Task: estimate the r2SCAN meta-GGA result for hexagonal Mo5Si3 (No. 193).
Answer: formation energy per atom -0.30 eV atom⁻¹
As measured, Mo5Si3 (I4/mcm) has a formation enthalpy of -67.8 kcal/mol, or -0.368 eV/atom (298 K).

Task: estimate the r2SCAN meta-GGA result for LaZn2Al (Cmcm).
Answer: formation energy per atom -0.43 eV atom⁻¹

Q: What does r2SCAN meta-GGA give for Sr2Au2Al (Fdd2)?
A: The formation energy per atom is -0.70 eV atom⁻¹.

Task: estimate the r2SCAN meta-GGA result for tetragonal AlIn2Au4Ba2 (No. 139).
Answer: formation energy per atom -0.58 eV atom⁻¹

Task: estimate the r2SCAN meta-GGA result for Na2GeIr2S6 (C2/m).
Answer: formation energy per atom -0.80 eV atom⁻¹

Task: estimate the r²SCAN+rVV10 result for triclinic C24H32Lu2O22 (No. 2).
Answer: formation energy per atom -0.88 eV atom⁻¹

Task: estimate the r2SCAN meta-GGA result for CuAsF6 (C2/m).
Answer: formation energy per atom -2.01 eV atom⁻¹

Q: What does r2SCAN meta-GGA give for monoclinic SnZrSi2O7 (No. 5)?
A: The formation energy per atom is -2.85 eV atom⁻¹.

Q: What does r2SCAN meta-GGA give for NaRe2O2F6 (C2/m)?
A: The formation energy per atom is -2.32 eV atom⁻¹.

Q: What does r2SCAN meta-GGA give for triclinic Pt7Ni4Mn (No. 2)?
A: The formation energy per atom is -0.19 eV atom⁻¹.

Task: estimate the r²SCAN+U+rVV10 result for monoclinic Ti2HgBr6 (No. 12).
Answer: formation energy per atom -1.19 eV atom⁻¹

Q: What does r2SCAN meta-GGA give for orthorhombic PdTiP (No. 62)?
A: The formation energy per atom is -0.98 eV atom⁻¹.

Q: What does r2SCAN meta-GGA give for orthorhombic Ga2CoLa5 (No. 55)?
A: The formation energy per atom is -0.37 eV atom⁻¹.

Task: estimate the r²SCAN+U+rVV10 result for monoclinic V2AtCl5 (No. 6).
Answer: formation energy per atom -1.25 eV atom⁻¹

Q: What does r2SCAN meta-GGA give for K2NiNp3O12 (C2/m)?
A: The formation energy per atom is -2.50 eV atom⁻¹.

Task: estimate the r2SCAN meta-GGA result for tetragonal AgPd5Sb (No. 123).
Answer: formation energy per atom -0.23 eV atom⁻¹